[r²SCAN] scheelite-type HfGeO4, neutral O vacancy, under oxygen-rich conditions: formation enthalpy = 4.5 eV
[HSE06] (101)-oriented SbAsS3 surface (Pnma), top layer S, then S, from the bulk band edges: ionization energy = 6.2 eV
[r²SCAN] (001)-oriented Pd2CaSi2 surface (I4/mmm), top layer Ca, then Si and, on the other side, top layer Si, then 2 Pd: avg. surface energy γs = 1.34 J m-2, average isotropic surface stress (positive = tensile) = -0.1 N/m
[r²SCAN with HSE06 band edges] TaLi7O6 (R3), Ta-on-Li antisite defect, Wyckoff position 3a (0, 0, 0): 0–0 transition energy for hole capture starting from charge state +3 = 3.29 eV, relaxation energy for hole capture in charge state +3 = 1.23 eV, avg. phonon energy (h⁺ capture at q = +3) = 75 meV, lower-bound Huang-Rhys factor for capture of a hole by the defect with charge +3 = 16.4, classical hole capture barrier from the configuration coordinate diagram (initial charge +3) = 0.86 eV, emission peak energy for radiative hole capture in charge state +3 = 2.06 eV
[r²SCAN] (100)-oriented beta-V3S surface, top layer 2 V, then V2S2: electron work function = 3.5 eV
[r²SCAN] ordered Ga0.25Al1.75O3 (R-3), neutral O vacancy, Wyckoff site 18f, x = 0.01, y = 0.83, z = 0.08, O-rich chemical potential: formation enthalpy = 6.1 eV
[HSE06] ZnGaInO4 (P2/m), Sn-Li pair (Sn_{In}–Li_{Zn}), ordered arrangement of the alloy atoms: net magnetic moment of the defect with charge +2 = 2 μB, net magnetic moment of the defect with charge +1 = 1 μB, net magnetic moment of the defect with charge 0 = 0 μB
[r²SCAN] Ti5CuSb3 (P63/mcm), Cu and Sb on each other's sites, charge: 0: defect formation energy E_form of a closely spaced antisite pair = 1.49 eV
[r²SCAN] ordered In0.5Ga0.5As, S hopping between interstitial positions, ordered zinc-blende, neutral: migration barrier in the (0 0 1) plane = 0.88 eV
[HSE06] zinc-blende GaAs (F-43m), Si-Ga pair (Si_{As}–Ga_{As}) (remark: shallow levels aren't counted): most positive stable charge state = 1 e, lowest stable net charge = -3 e
[HSE06] (110)-oriented Mn2Ca3Si3O12 surface (I4_1/a), top layer half a layer of O, then Mn4O4, from the bulk band edges: E_vac − E_CBM = 3.7 eV
[r²SCAN] Sr4Hf1.429Ti1.571O10 (I4/mmm), random solid solution: ⟨dNN(Hf–O)⟩ = 2.06 Å, ⟨dNN(Ti–O)⟩ = 1.97 Å